First-principles data

diamond (C), substitutional W impurity, charge -1, 1 unpaired electron, no free-carrier scattering, 1e20 defects/cm³
functional: r2SCAN + T-matrix and Boltzmann transport
remark: this method missed its lab check on dopants that give free carriers; leaves out scattering by the defect's spin or reorientation; rough, as its electronic state depends on the k-points; the force constants are rough
mean phonon-defect scattering rate from the force-constant change alone (4 THz): 0.95 ns⁻¹
mean phonon-defect scattering rate from the force-constant change alone (6 THz): 5.2 ns⁻¹
mean phonon-defect scattering rate from the force-constant change alone (8 THz): 19 ns⁻¹
mean phonon-defect scattering rate from the force-constant change alone (12 THz): 240 ns⁻¹
mean phonon-defect scattering rate from the force-constant change alone (16 THz): 220 ns⁻¹
mean phonon-defect scattering rate from the force-constant change alone (24 THz): 120 ns⁻¹

rutile SnO2 (P42/mnm), Mg on Sn's site, charge -1, 1 unpaired electron, no free-carrier scattering, 1e20 defects/cm³
functional: r2SCAN + T-matrix and Boltzmann transport
remark: this method missed its lab check on dopants that give free carriers; the defect's scattering is probably a little low; leaves out scattering by the defect's spin or reorientation; the change in the bonds probably reaches beyond the atoms calculated; sensitive to a small gap between the defect's levels
mean phonon-defect scattering rate from the force-constant change alone (1.5 THz): 2.3 ns⁻¹
mean phonon-defect scattering rate from the force-constant change alone (2 THz): 7.9 ns⁻¹
mean phonon-defect scattering rate from the force-constant change alone (3 THz): 100 ns⁻¹
mean phonon-defect scattering rate from the force-constant change alone (4 THz): 100 ns⁻¹
mean phonon-defect scattering rate from the force-constant change alone (6 THz): 110 ns⁻¹
mean phonon-defect scattering rate from the force-constant change alone (8 THz): 110 ns⁻¹

Si, substitutional Mn impurity, charge +1, 2 unpaired electrons, no free-carrier scattering, 1e20 defects/cm³
functional: HSE06 (partly with r2SCAN force constants) + T-matrix and Boltzmann transport
remark: the same calculation in r2SCAN missed its lab check on dopants that give free carriers; leaves out scattering by the defect's spin or reorientation; from a small supercell, whose images affect the defect strongly
mean phonon-defect scattering rate from the force-constant change alone (1 THz): 0.25 ns⁻¹
mean phonon-defect scattering rate from the force-constant change alone (1.5 THz): 1.5 ns⁻¹
mean phonon-defect scattering rate from the force-constant change alone (2 THz): 6.1 ns⁻¹
mean phonon-defect scattering rate from the force-constant change alone (3 THz): 250 ns⁻¹
mean phonon-defect scattering rate from the force-constant change alone (4 THz): 130 ns⁻¹
mean phonon-defect scattering rate from the force-constant change alone (6 THz): 110 ns⁻¹

4H-SiC (P63mc), Ba on C's site, 4H polytype, hexagonal (h) C site, charge +2, 2 unpaired electrons, no free-carrier scattering, 1e20 defects/cm³
functional: HSE06 (partly with r2SCAN force constants) + T-matrix and Boltzmann transport
remark: the same calculation in r2SCAN missed its lab check on dopants that give free carriers; the defect's scattering is probably a little low; leaves out scattering by the defect's spin or reorientation; from a small supercell, whose images affect the defect strongly
mean phonon-defect scattering rate from the force-constant change alone (2 THz): 0.38 ns⁻¹
mean phonon-defect scattering rate from the force-constant change alone (3 THz): 2.4 ns⁻¹
mean phonon-defect scattering rate from the force-constant change alone (4 THz): 11 ns⁻¹
mean phonon-defect scattering rate from the force-constant change alone (6 THz): 230 ns⁻¹
mean phonon-defect scattering rate from the force-constant change alone (8 THz): 160 ns⁻¹
mean phonon-defect scattering rate from the force-constant change alone (12 THz): 170 ns⁻¹

GaSb, Ta on the Ga site, neutral, 2 unpaired electrons, 1e20 defects/cm³
functional: r2SCAN + T-matrix and Boltzmann transport
remark: this method missed its lab check; leaves out scattering by the defect's spin or reorientation
mean phonon-defect scattering rate from the force-constant change alone (0.5 THz): 0.096 ns⁻¹
mean phonon-defect scattering rate from the force-constant change alone (1 THz): 2.5 ns⁻¹
mean phonon-defect scattering rate from the force-constant change alone (1.5 THz): 35 ns⁻¹
mean phonon-defect scattering rate from the force-constant change alone (2 THz): 26 ns⁻¹
mean phonon-defect scattering rate from the force-constant change alone (3 THz): 2.9 ns⁻¹

ZnInGaO<sub>4</sub> (R3m), Be on the Ga site, ordered model, charge +1, no free-carrier scattering, 1e20 defects/cm³
functional: PBEsol (partly with r2SCAN force constants) + T-matrix and Boltzmann transport
remark: the same calculation in r2SCAN missed its lab check on dopants that give free carriers; the defect's scattering is probably a little low; the real, disordered material conducts heat much less well
mean phonon-defect scattering rate from the force-constant change alone (0.5 THz): 0.029 ns⁻¹
mean phonon-defect scattering rate from the force-constant change alone (1 THz): 0.50 ns⁻¹
mean phonon-defect scattering rate from the force-constant change alone (1.5 THz): 4.0 ns⁻¹
mean phonon-defect scattering rate from the force-constant change alone (2 THz): 73 ns⁻¹
mean phonon-defect scattering rate from the force-constant change alone (3 THz): 93 ns⁻¹
mean phonon-defect scattering rate from the force-constant change alone (4 THz): 69 ns⁻¹